Task: estimate the derived from our DFT code (r²SCAN) and from the RPA on formation and cohesion (on r²SCAN's orbitals) result for rock-salt NbC.
Answer: absolute deviation of the functional's formation energy E_f from the RPA value 0.024 eV/atom

Task: estimate the derived from VASP (r²SCAN) and from the RPA on formation and cohesion (on r²SCAN's orbitals) result for CaNiIn₅ [P4/mmm].
Answer: absolute deviation of the functional's formation energy E_f from the RPA value 0.084 eV/atom

Task: estimate the derived from our DFT code (r²SCAN) and from the RPA on formation and cohesion (on r²SCAN's orbitals) result for HgIn₂Te₂ [Ibam].
Answer: absolute deviation of the functional's formation energy E_f from the RPA value 0.006 eV/atom

Task: estimate the derived from our DFT code (r²SCAN) and from the RPA on formation and cohesion (on r²SCAN's orbitals) result for Hf₆O [R-3].
Answer: absolute deviation of the functional's formation energy E_f from the RPA value 0.027 eV/atom

Task: estimate the derived from ABINIT (r²SCAN) and from the RPA on formation and cohesion (on r²SCAN's orbitals) result for Sc₄SiS₃ [I4/mmm].
Answer: absolute deviation of the functional's formation energy E_f from the RPA value 0.072 eV/atom

Task: estimate the derived from VASP (r²SCAN) and from the RPA on formation and cohesion (on r²SCAN's orbitals) result for La3PSe2 [Immm].
Answer: absolute deviation of the functional's formation energy E_f from the RPA value 0.153 eV/atom

Q: What does derived from ABINIT (r²SCAN) and from the RPA on formation and cohesion (on r²SCAN's orbitals) give for B2 TiRu [Pm-3m]?
A: The absolute deviation of the functional's formation energy E_f from the RPA value is 0.044 eV/atom.

Task: estimate the derived from VASP (r²SCAN) and from the RPA on formation and cohesion (on r²SCAN's orbitals) result for Sc₄PdZn₃ [Im-3m].
Answer: absolute deviation of the functional's formation energy E_f from the RPA value 0.028 eV/atom

Q: What does derived from VASP (r²SCAN) and from the RPA on formation and cohesion (on r²SCAN's orbitals) give for Mg₃HfCu₈ [P3m1]?
A: The absolute deviation of the functional's formation energy E_f from the RPA value is 0.01 eV/atom.

Q: What does derived from our DFT code (r²SCAN) and from the RPA on formation and cohesion (on r²SCAN's orbitals) give for SrMg₂Pd [Cmcm]?
A: The absolute deviation of the functional's formation energy E_f from the RPA value is 0.004 eV/atom.

Q: What does derived from our DFT code (r²SCAN) and from the RPA on formation and cohesion (on r²SCAN's orbitals) give for alpha-Al₂O₃?
A: The absolute deviation of the functional's formation energy E_f from the RPA value is 0.102 eV/atom.

Task: estimate the derived from our DFT code (r²SCAN) and from the RPA on formation and cohesion (on r²SCAN's orbitals) result for NbRh₅ [Cmmm].
Answer: absolute deviation of the functional's formation energy E_f from the RPA value 0.025 eV/atom

Task: estimate the derived from our DFT code (r²SCAN) and from the RPA on formation and cohesion (on r²SCAN's orbitals) result for VCoSi [Pnma].
Answer: absolute deviation of the functional's formation energy E_f from the RPA value 0.051 eV/atom

Q: What does derived from our DFT code (r²SCAN) and from the RPA on formation and cohesion (on r²SCAN's orbitals) give for CaGeTe₂ [Pm]?
A: The absolute deviation of the functional's formation energy E_f from the RPA value is 0.049 eV/atom.

Task: estimate the derived from VASP (r²SCAN) and from the RPA on formation and cohesion (on r²SCAN's orbitals) result for MgHfCu4 [F-43m].
Answer: absolute deviation of the functional's formation energy E_f from the RPA value 0.03 eV/atom

Task: estimate the derived from VASP (r²SCAN) and from the RPA on formation and cohesion (on r²SCAN's orbitals) result for Hf₄Al₃ [P6/mmm].
Answer: absolute deviation of the functional's formation energy E_f from the RPA value 0.068 eV/atom